Computed values

According to r2SCAN, orthorhombic TlAgS [Pnma] has a mean Bader basin volume (Tl) of 28.2 Å³, a mean Bader basin volume (Ag) of 20.4 Å³ and a mean Bader basin volume (S) of 24.4 Å³. According to r2SCAN, tetragonal calcium sulfate [I4₁/a] has a mean Bader basin volume (Ca) of 11.8 Å³, a mean Bader basin volume (S) of 3.2 Å³ and a mean Bader basin volume (O) of 13.3 Å³. According to r2SCAN+rVV10, triclinic C₁₂H₂₀N₂O₂ [P1̄] has a mean Bader basin volume (C) of 8.3 Å³, a mean Bader basin volume (H) of 6.6 Å³, a mean Bader basin volume (O) of 17.4 Å³ and a mean Bader basin volume (N) of 12.0 Å³. At the r2SCAN level, tetragonal HfCoAs₂ [P4/nmm] shows a mean Bader basin volume (Hf) of 13.4 Å³, a mean Bader basin volume (Co) of 11.5 Å³ and a mean Bader basin volume (As) of 19.4 Å³. At the r2SCAN level, orthorhombic Sr₂Mg₅Au₃ [Cmc2₁] shows a mean Bader basin volume (Sr) of 20.1 Å³, a mean Bader basin volume (Mg) of 11.2 Å³ and a mean Bader basin volume (Au) of 48.3 Å³. According to r2SCAN, rhombohedral Ba₈Au₃Si₄₃ [R32] has a mean Bader basin volume (Ba) of 25.8 Å³, a mean Bader basin volume (Au) of 26.3 Å³ and a mean Bader basin volume (Si) of 19.6 Å³. According to r2SCAN, Cs2TiGe3O9 [P63/m] has a mean Bader basin volume (Cs) of 32.7 Å³, a mean Bader basin volume (Ti) of 6.8 Å³, a mean Bader basin volume (Ge) of 7.9 Å³ and a mean Bader basin volume (O) of 15.5 Å³. According to r2SCAN+rVV10, monoclinic Cs₂Gd₆N₂Te₇ [C2/m] has a mean Bader basin volume (Cs) of 40.2 Å³, a mean Bader basin volume (Gd) of 18.3 Å³, a mean Bader basin volume (N) of 16.2 Å³ and a mean Bader basin volume (Te) of 48.9 Å³. According to r2SCAN, sillimanite (Al₂SiO₅) has a mean Bader basin volume (Al) of 3.4 Å³, a mean Bader basin volume (Si) of 2.7 Å³ and a mean Bader basin volume (O) of 14.7 Å³. At the r2SCAN level, monoclinic Y₆PtAs₂S₃ [C2/m] shows a mean Bader basin volume (Y) of 15.3 Å³, a mean Bader basin volume (Pt) of 34.1 Å³, a mean Bader basin volume (As) of 32.1 Å³ and a mean Bader basin volume (S) of 28.5 Å³. At the r2SCAN level, monoclinic ZrTi₂Pd₄As₄ [Pm] shows a mean Bader basin volume (Zr) of 13.6 Å³, a mean Bader basin volume (Ti) of 10.8 Å³, a mean Bader basin volume (Pd) of 18.0 Å³ and a mean Bader basin volume (As) of 20.5 Å³. At the r2SCAN level, Sr2Cu2US5 [C2/m] shows a mean Bader basin volume (Sr) of 18.7 Å³, a mean Bader basin volume (Cu) of 13.2 Å³, a mean Bader basin volume (U) of 19.1 Å³ and a mean Bader basin volume (S) of 27.0 Å³.